At the HSE level, a neutral Si-on-Zr antisite in ZrTi2SiO8 in Cmmm (48-atom cell, from the pure elements) (remark: doubtful: it includes the strain energy of another functional's geometry) shows a formation enthalpy of 3.21 eV.
At the r²SCAN level, the point defect Ru$_{Ga}^{×}$ in ZrRuPdGa in I$\bar{4}$m2 (32-atom supercell, elemental reference states) shows a formation enthalpy of 1.81 eV.
At the r2SCAN+D3(BJ) level, the point defect V$_{Al}^{×}$ (site 4 of 5) in Pt$_2$Cu$_4$Al$_9$ in R3 (30-atom supercell, elemental reference states) shows a formation enthalpy of 1.38 eV.
At the MACE-MPA-0 (machine-learned potential) level, a neutral Pd vacancy (site 5 of 5) in La3ScPd12 in P4/mmm (32-atom cell, from the pure elements) shows a formation enthalpy of 1.41 eV.
According to LDA, the point defect Cr$_{Nb}^{×}$ in Nb$_2$Cr$_3$Si in R$\bar{3}$m (24-atom supercell, elemental reference states) (remark: doubtful: it includes the strain energy of another functional's geometry) has a formation enthalpy of 1.66 eV.
According to GGA-PBEsol, the point defect Pt$_{W}^{×}$ (next to 4 Ni and 8 W) in W$_6$PtNi in P4/mmm (32-atom supercell, elemental reference states) has a formation enthalpy of -0.90 eV.
According to GGA-PBEsol, a neutral La vacancy in LaRhPtAl2 in P4/nmm (30-atom cell, from the pure elements) has a formation enthalpy of 4.23 eV.
At the r²SCAN level, the point defect Li$_{i}^{×}$ in BaMg$_2$As$_2$ in I4/mmm (45-atom supercell, elemental reference states) (remark: doubtful) shows a formation enthalpy of 1.33 eV.
At the HSE level, a neutral Co-on-Sc antisite in Sc2CoAl3 in P63/mmc (36-atom cell, from the pure elements) (remark: doubtful: it includes the strain energy of another functional's geometry) shows a formation enthalpy of -1.07 eV.
At the MACE-MPA-0 (machine-learned potential) level, the point defect V$_{Sb}^{×}$ in Ga$_4$NP$_2$Sb in Pmm2 (32-atom supercell, elemental reference states) shows a formation enthalpy of 0.36 eV.
According to SCAN, a neutral H interstitial in RbKSe5 in Cm (28-atom cell, from the pure elements) (remark: doubtful: it includes the strain energy of another functional's geometry) has a formation enthalpy of 0.67 eV.
At the HSE level, the point defect Xe$_{i}^{×}$ in CaIn$_2$PbCl$_6$ in R3 (30-atom supercell, elemental reference states) (remark: doubtful: it includes the strain energy of another functional's geometry) shows a formation enthalpy of 0.94 eV.
According to GGA-PBEsol, the point defect Ge$_{Mn}^{×}$ in Mn$_2$Ga$_2$Ge in P$\bar{3}$m1 (30-atom supercell, elemental reference states) has a formation enthalpy of 0.63 eV.
At the r²SCAN level, the point defect V$_{Sn}^{×}$ in Ba$_3$MnSn$_2$O$_9$ in P$\bar{3}$m1 (30-atom supercell, elemental reference states) shows a formation enthalpy of 9.21 eV.
At the MACE-MPA-0 (machine-learned potential) level, the point defect V$_{Ga}^{×}$ in In$_4$Ga$_2$P$_3$Sb$_3$ in C2 (24-atom supercell, elemental reference states) shows a formation enthalpy of 1.98 eV.
According to GGA-PBEsol, the point defect B$_{i}^{×}$ in Ti$_4$BTe$_2$ in I4/m (28-atom supercell, elemental reference states) has a formation enthalpy of 0.17 eV.
According to SevenNet-l3i5 (machine-learned potential), a neutral Zn vacancy in HgZn2Te3 in Cm (30-atom cell, from the pure elements) has a formation enthalpy of 1.38 eV.
According to LDA, a neutral Ga vacancy (site 5 of 8) in Ga8TeSe5S2 in Pm (32-atom cell, from the pure elements) (remark: doubtful: it includes the strain energy of another functional's geometry) has a formation enthalpy of 2.49 eV.
According to PET-OMAD-S (machine-learned potential), the point defect Sr$_{i}^{×}$ in SrMgPd$_2$Ga in I$\bar{4}$m2 (25-atom supercell, elemental reference states) has a formation enthalpy of 2.59 eV.
At the GGA-PBEsol level, a neutral N vacancy (site 1 of 7) in Zr4Mo4CN7 in Pm (32-atom cell, from the pure elements) shows a formation enthalpy of 3.05 eV.
At the N12 level, the point defect V$_{Mn}^{×}$ (site 2 of 2) in Mn$_4$CuAl$_5$ in P4/mmm (40-atom supercell, elemental reference states) (remark: doubtful: it includes the strain energy of another functional's geometry) shows a formation enthalpy of 1.46 eV.
According to GGA-PBEsol, the point defect C$_{i}^{×}$ in Ru$_4$Al$_3$B$_2$ in P4/mmm (36-atom supercell, elemental reference states) has a formation enthalpy of 2.78 eV.
At the rVV10 level, the point defect V$_{Br}^{×}$ (next to 2 Ca and 1 Hg) in Ca$_2$HgBr$_6$ in C2/m (27-atom supercell, elemental reference states) shows a formation enthalpy of 2.65 eV.
At the r2SCAN+SOC level, the point defect H$_{i}^{×}$ in Sc$_5$Ir$_3$ in P$\bar{1}$ (Sc-rich case, periodic cell with 32 atoms) (remark: doubtful: it includes the strain energy of another functional's geometry) shows a formation enthalpy of -0.44 eV.
According to LDA, a neutral V vacancy in Ti2VO6 in P42/mnm (36-atom cell, from the pure elements) (remark: doubtful: it includes the strain energy of another functional's geometry) has a formation enthalpy of 8.00 eV.
At the PBEsol+D3(BJ) level, the point defect Ga$_{Al}^{×}$ (site 2 of 2) in Ga$_4$Al$_2$P$_3$As$_3$ in Pm (24-atom supercell, elemental reference states) (remark: doubtful: it includes the strain energy of another functional's geometry) shows a formation enthalpy of 0.30 eV.
At the r2SCAN+rVV10 level, the point defect V$_{Br}^{×}$ in a sheet of ZrSHBr (48-atom supercell, elemental reference states) shows a formation enthalpy of 3.36 eV.
At the r²SCAN level, the point defect H$_{i}^{×}$ in Sc$_3$Ru$_3$Ge$_2$Si in P$\bar{6}$2m (27-atom supercell, elemental reference states) shows a formation enthalpy of 0.12 eV.
According to r2SCAN+SOC, the point defect v$_{Si}^{×}$ (next to 8 Mo, 1 Ta and 1 V) in TaVMo$_8$Si$_6$ in C2 (32-atom supercell, elemental reference states) has a formation enthalpy of 3.25 eV.
At the SevenNet-0 (machine-learned potential) level, the point defect V$_{Zn}^{×}$ (site 1 of 3) in Cd$_3$HgZn$_3$S$_7$ in R3m (42-atom supercell, elemental reference states) shows a formation enthalpy of 3.58 eV.
At the r²SCAN level, a neutral As-on-Sb antisite (site 2 of 5) in Ga5Al2As2Sb5 in P1 (28-atom cell, from the pure elements) shows a formation enthalpy of -0.40 eV.
At the r²SCAN level, the point defect Zn$_{Cd}^{×}$ in ordered Mg$_{0.125}$Cd$_{0.75}$Zn$_{0.125}$Se in I$\bar{4}$m2 (32-atom supercell, elemental reference states) shows a formation enthalpy of -0.05 eV.